Calculated properties

When one Si atom replacing C in the vicinity of the SiO<sub>2</sub>/4H-SiC(1-100) interface (1.0 Å into the 4H-SiC from interface 2, at a site bonded to 4 Si) is calculated with DFT-HSE06 (remark: one site in one model; one charge is only metastable; its rebonding leaves an atom further out short of a bond; this method missed its lab check; includes rebonding), the vertical level above valence band of 4H-SiC (charge +2 to +1) is 1.84 eV, the relaxation energy after the vertical transition (charge +2 to +1) is 1.85 eV and the mass-weighted displacement ΔQ between the charge states (+2/+1) is 4.3 amu^½ Å.